First-principles data

•Si≡C3 center with H added close to the interface of SiO$_{2}$ with (11-20)-oriented 4H-SiC, 0.8 Å into the 4H-SiC from interface 2
functional: r²SCAN
remark: one site in one model; a lower structure may be missing; the same calculation in HSE06 missed its lab check
binding energy (positive if bound) relative to interstitial H 6.8 Å into the 4H-SiC (Fermi level at the VBM of 4H-SiC): 1.15 eV
binding energy (positive if bound) relative to interstitial H 6.8 Å into the 4H-SiC (Fermi level at mid-gap of 4H-SiC): 3.69 eV
binding energy (positive if bound) relative to interstitial H 6.8 Å into the 4H-SiC (Fermi level at the CBM of 4H-SiC): 2.55 eV